Simulation summary

YIn4N5 (space group I4/m, tetragonal), constrained to the YSc4N5 lattice; PBE; electron effective mass 0.14 m_e
Ga2SeS (space group P3m1, trigonal), under an applied pressure of 4.5 GPa; LDA; electron effective mass 0.32 m_e
Ba2LaSbO6 (space group C2/m, monoclinic); WC; electron effective mass 0.53 m_e
Ga2AlPAs2 (space group P3m1, trigonal), (11-20)-plane biaxial strain: -0.75%; AM05; electron effective mass 0.08 m_e
WMoO6 (space group P4cc, tetragonal), (110)-plane biaxial strain: +2%; LAK (remark: doubtful); electron effective mass 0.30 m_e
CaPbTi2O6 (space group P4mm), +1.5% uniaxial strain along [110]; PBEsol (remark: doubtful); electron effective mass 0.87 m_e
cubic BaTiO3 (space group Pm-3m); RPBE; electron effective mass 0.57 m_e [measured: BaTiO3 (P4mm): electron mass = 6.5 m_e (n-type)]
Pb4S3Se (space group C2/m); PBE (remark: doubtful); electron effective mass 0.15 m_e
CdBe4Se5 (space group I-4m2); mBJ; electron effective mass 0.37 m_e
In2ScN3 (space group Cmc2_1, orthorhombic); PBE; electron effective mass 0.38 m_e
Ca2F3Cl (space group R3m, rhombohedral), under an applied pressure of 4 GPa; PBEsol; electron effective mass 0.57 m_e
CdZnSe2 (space group P-4m2, tetragonal); r2SCAN; electron effective mass 0.11 m_e
Hf3ZrO8 (space group P-4m2), -0.8% biaxial strain in the (100) plane; AM05; electron effective mass 0.88 m_e
chromic bromide (space group R-3, rhombohedral), (0001)-plane biaxial strain: -0.5%; vdW-DF-C09 (remark: doubtful); electron effective mass 1.81 m_e
WMoSeSTe2 (space group P3m1, trigonal), ε_[11-20] = +1.6%, uniaxial; GLLB-SC; electron effective mass 0.84 m_e
Cd4SSe2Te (space group Cm, monoclinic), ε_[010] = -2%, uniaxial; PBE; electron effective mass 0.06 m_e
Hg2Cd2S3Se (space group P3m1, trigonal); r2SCAN; electron effective mass 0.05 m_e
AlB7N8 (space group Fmm2, orthorhombic), under an applied pressure of 2 GPa; GFN1-xTB (tight binding) (remark: doubtful); electron effective mass 1.25 m_e
Y2Ge2Te5 (space group P-3m1, trigonal); r²SCAN+SOC; electron effective mass 0.23 m_e
ZnP4 (space group P21/c); r2SCAN (remark: doubtful: the gap is so narrow that the bands may be inverted); electron effective mass 0.39 m_e
dilithium chromate (space group Cmcm, orthorhombic); LDA (remark: doubtful); electron effective mass 3.06 m_e
Cu2InGaO4 (space group P-3m1, trigonal), +2% strain along [0001], no Poisson relaxation; PBE (remark: doubtful: the gap is so narrow that the bands may be inverted); electron effective mass 0.43 m_e
SnSi7C8 (space group P3m1); PBE; electron effective mass 0.39 m_e
InGa2Al3P6 (space group Pm); PBEsol; electron effective mass 0.34 m_e